| formula | case | theory | remark | result |
|---|---|---|---|---|
| polar Pca2₁ Hf0.5Zr0.5O2 with cation-site fractions of 6.25% La and 6.25% Ta | (001)-oriented film at -2% epitaxial strain, biaxial, one Hf14Zr14La2Ta2O64 special quasirandom structure, uniform switching through the t-phase | r²SCAN+rVV10 | not checked against measurements | switching barrier 41.6 meV per formula unit; energy of the reversed state relative to the start, with the dopants left in place -8.4 meV per formula unit; spontaneous polarization (half the charge switched along c) 56.9 μC/cm² |
| Na-Y co-doped wurtzite ZnO with 4.17% Na and 4.17% Y on the cation sites | zero stress, single Zn44Na2Y2O48 SQS, lowest-energy unconstrained switching path found, 48 f.u. reversed | DFT (PBEsol) | not checked against measurements | switching barrier 52.7 meV per formula unit |
| gadolinium-doped Hf0.5Zr0.5O2 in the polar Pca2_1 phase, Gd on 12.5% of cation sites with compensating V_O on 3.12% of O sites | (001) film biaxially strained by +2%, one Hf14Zr14Gd4O62 SQS, P reversal in 32 f.u., lowest path found, path unconstrained | HSE06 on r²SCAN+rVV10 geometries | not checked against measurements | switching barrier 28.1 meV per formula unit |
| erbium-doped HfO2 in the polar Pca2_1 phase, Er on 6.25% of cation sites with compensating V_O on 1.56% of O sites | 0% biaxially strained (001) film, disorder represented by a single Hf30Er2O63 SQS, concerted polarization flip via Pbcm as the oxygens pass between cations from one side of their plane to the other | r2SCAN meta-GGA | not checked against measurements | switching barrier 179.0 meV per formula unit; energy of the reversed state relative to the start, with the dopants left in place 3.0 meV per formula unit; spontaneous polarization (half the charge switched along c) 68.5 μC/cm² |
| polar Pca2₁ Hf0.5Zr0.5O2 with cation-site fractions of 6.25% Ba and 6.25% W | all stresses relaxed to zero, one SQS model Hf14Zr14Ba2W2O64, homogeneous (not domain-wall) switching with polar and spacer layers swapped | HSE06 on r²SCAN+rVV10 geometries | not checked against measurements | switching barrier 17.6 meV per formula unit |
| wurtzite Zn0.67Mg0.33O with Al on 4.17% of the cation sites and compensating vacancies on 2.08% of the cation sites | stress-free, one quasi-random Zn29Mg16Al2O48 cell, lowest unconstrained path found for polarization reversal in 48 formula units | HSE06 on r²SCAN+rVV10 geometries | not checked against measurements | switching barrier 52.2 meV per formula unit |
| wurtzite GaN with P on 4.17% of the anion sites | stress-free, Ga48P2N46 cell, uniform polarization reversal through the layered hexagonal structure | r2SCAN meta-GGA | not checked against measurements | switching barrier 513.6 meV per formula unit; energy of the reversed state relative to the start, with the dopants left in place 0.0 meV per formula unit; spontaneous polarization (half the charge switched along c) 131.0 μC/cm² |
| Hf0.5Zr0.5O2 (Pca2₁) doped with Sn at 6.25% of the cation sublattice | (111)-oriented film at -2% epitaxial strain, biaxial, one Hf15Zr15Sn2O64 special quasirandom structure, uniform switching in which polar layers become spacers and vice versa | DFT (PBEsol) | not checked against measurements | switching barrier 44.1 meV per formula unit; energy of the reversed state relative to the start, with the dopants left in place -0.3 meV per formula unit; spontaneous polarization (half the charge switched along c) 57.3 μC/cm² |